Simulation summary

[r2SCAN+U and HSE06] potassium sodium manganese fluoride K2NaMnF6 (space group I4/mmm, #139) (remark: has imaginary modes): electronic dielectric constant = 2.06, real part of the refractive index = 1.44, refractive index anisotropy (Δn) = 0.033, sub-bandgap reflectance = 0.032, clamped-ion polarisability = 8.87 Å³ per formula unit, highest infrared-active longitudinal optical mode frequency = 644 cm-1
[r2SCAN and r2SCAN+rVV10] KAl2(PO4)2F·4H2O (space group Pba2, #32): electronic dielectric constant = 2.37, ionic dielectric constant ε_ion = 3.19, real part of the refractive index = 1.54, refractive index anisotropy (Δn) = 0.011, sub-bandgap reflectance = 0.045, clamped-ion polarisability = 18.4 Å³ per formula unit [measured: refractive index = 1.533 (orthorhombic, at 589 nm, greatest principal value)]
[hybrid DFT (HSE06)] C8H6O5Zn (space group C2/c, #15): electronic dielectric constant = 2.81, real part of the refractive index = 1.68, refractive index anisotropy (Δn) = 0.311, sub-bandgap reflectance = 0.064, clamped-ion polarisability = 17.8 Å³ per formula unit
[r2SCAN and r2SCAN+rVV10] SiAsSe (space group Pnna, #52): electronic dielectric constant = 7.55, ionic dielectric constant ε_ion = 1.81, real part of the refractive index = 2.75, refractive index anisotropy (Δn) = 0.488, sub-bandgap reflectance = 0.218, clamped-ion polarisability = 12.1 Å³ per formula unit
[r2SCAN and r2SCAN+rVV10] Ba5Se4S (space group Immm): electronic dielectric constant = 4.72, ionic dielectric constant ε_ion = 7.48, real part of the refractive index = 2.17, refractive index anisotropy (Δn) = 0.001, sub-bandgap reflectance = 0.137, clamped-ion polarisability = 46.8 Å³ per formula unit
[DFT (r2SCAN)] monoclinic Rb2KYF6: electronic dielectric constant = 2.00, ionic dielectric constant ε_ion = 5.57, real part of the refractive index = 1.41, refractive index anisotropy (Δn) = 0.005, sub-bandgap reflectance = 0.029, clamped-ion polarisability = 11.7 Å³ per formula unit
[hybrid DFT (HSE06)] K3Nb(O2)4 (space group I-42m): electronic dielectric constant = 2.57, real part of the refractive index = 1.60, refractive index anisotropy (Δn) = 0.010, sub-bandgap reflectance = 0.054, clamped-ion polarisability = 14.8 Å³ per formula unit
[hybrid DFT (HSE06)] barium bismuth indium sulfide Ba2BiInS5 (space group Cmc21, #36): electronic dielectric constant = 6.05, real part of the refractive index = 2.46, refractive index anisotropy (Δn) = 0.235, sub-bandgap reflectance = 0.178, clamped-ion polarisability = 36.6 Å³ per formula unit
[DFT (r2SCAN)] Zn3BeO4 (space group Pmn21): electronic dielectric constant = 3.83, ionic dielectric constant ε_ion = 4.78, real part of the refractive index = 1.96, refractive index anisotropy (Δn) = 0.021, sub-bandgap reflectance = 0.105, clamped-ion polarisability = 9.57 Å³ per formula unit
[hybrid DFT (HSE06)] SrLaCoFeO6 (space group Cm, #8): electronic dielectric constant = 9.76, real part of the refractive index = 3.12, refractive index anisotropy (Δn) = 0.024, sub-bandgap reflectance = 0.265, clamped-ion polarisability = 20.3 Å³ per formula unit
[hybrid DFT (HSE06)] strontium rhodium fluoride Sr2RhF7 (space group P21/c, #14): electronic dielectric constant = 2.44, real part of the refractive index = 1.56, refractive index anisotropy (Δn) = 0.025, sub-bandgap reflectance = 0.048, clamped-ion polarisability = 10.8 Å³ per formula unit
[hybrid DFT (HSE06)] Sr3CoON2 (space group P4/mmm, #123): electronic dielectric constant = 4.99, real part of the refractive index = 2.23, refractive index anisotropy (Δn) = 0.072, sub-bandgap reflectance = 0.146, clamped-ion polarisability = 17.3 Å³ per formula unit
[DFT (r2SCAN)] Th(TeO3)2 (space group P21/c, #14): electronic dielectric constant = 4.10, ionic dielectric constant ε_ion = 8.63, real part of the refractive index = 2.03, refractive index anisotropy (Δn) = 0.080, sub-bandgap reflectance = 0.115, clamped-ion polarisability = 17.8 Å³ per formula unit
[r2SCAN+U and HSE06] MgCrSF5 (space group P-1, #2): electronic dielectric constant = 2.96, real part of the refractive index = 1.72, refractive index anisotropy (Δn) = 0.425, sub-bandgap reflectance = 0.070, clamped-ion polarisability = 10.3 Å³ per formula unit, highest infrared-active longitudinal optical mode frequency = 650 cm-1
[DFT (r2SCAN)] calcium titanium oxide Ca2TiO4 (space group I4/mmm, #139): electronic dielectric constant = 4.63, real part of the refractive index = 2.15, refractive index anisotropy (Δn) = 0.019, sub-bandgap reflectance = 0.134, clamped-ion polarisability = 11.3 Å³ per formula unit, highest infrared-active longitudinal optical mode frequency = 824 cm-1
[r2SCAN+U and HSE06] monoclinic CeTaO4: electronic dielectric constant = 4.46, ionic dielectric constant ε_ion = 33.3, real part of the refractive index = 2.11, refractive index anisotropy (Δn) = 0.049, sub-bandgap reflectance = 0.128, clamped-ion polarisability = 10.3 Å³ per formula unit
[r2SCAN+U and HSE06] NiMn2SnO6 (space group P1): electronic dielectric constant = 5.31, ionic dielectric constant ε_ion = 7.01, real part of the refractive index = 2.30, refractive index anisotropy (Δn) = 0.194, sub-bandgap reflectance = 0.156, clamped-ion polarisability = 15.1 Å³ per formula unit
[hybrid DFT (HSE06)] Sc2(CO3)3 (space group I213, #199): electronic dielectric constant = 2.84, real part of the refractive index = 1.68, refractive index anisotropy (Δn) = 0.000, sub-bandgap reflectance = 0.065, clamped-ion polarisability = 15.5 Å³ per formula unit
[hybrid DFT (HSE06)] FeAlO(PO4) (space group P21/c, #14): electronic dielectric constant = 2.57, real part of the refractive index = 1.60, refractive index anisotropy (Δn) = 0.030, sub-bandgap reflectance = 0.054, clamped-ion polarisability = 8.41 Å³ per formula unit
[r2SCAN and r2SCAN+rVV10] Tl3AsSe3 (space group R3m, #160): electronic dielectric constant = 10.6, ionic dielectric constant ε_ion = 13.4, real part of the refractive index = 3.25, refractive index anisotropy (Δn) = 0.218, sub-bandgap reflectance = 0.280, clamped-ion polarisability = 36.6 Å³ per formula unit [measured: refractive index = 3.15 (single crystal, at 3390 nm, light polarised perpendicular to [100])]
[hybrid DFT (HSE06)] Ca8N4Se (space group F-43m, #216): electronic dielectric constant = 7.17, real part of the refractive index = 2.68, refractive index anisotropy (Δn) = 0.000, sub-bandgap reflectance = 0.208, clamped-ion polarisability = 48.1 Å³ per formula unit
[DFT (r2SCAN)] B2CS (space group I-42d, #122): electronic dielectric constant = 7.43, ionic dielectric constant ε_ion = 1.48, real part of the refractive index = 2.73, refractive index anisotropy (Δn) = 0.118, sub-bandgap reflectance = 0.215, clamped-ion polarisability = 5.75 Å³ per formula unit
[r2SCAN+U and HSE06] SrFe3O(PO4)3 (space group P21/m): electronic dielectric constant = 3.35, ionic dielectric constant ε_ion = 6.86, real part of the refractive index = 1.83, refractive index anisotropy (Δn) = 0.048, sub-bandgap reflectance = 0.086, clamped-ion polarisability = 25.9 Å³ per formula unit
[r2SCAN+U and HSE06] barium silver nickel fluoride BaAg2NiF6 (space group P21/c, #14): electronic dielectric constant = 2.59, ionic dielectric constant ε_ion = 10.2, real part of the refractive index = 1.61, refractive index anisotropy (Δn) = 0.023, sub-bandgap reflectance = 0.054, clamped-ion polarisability = 12.6 Å³ per formula unit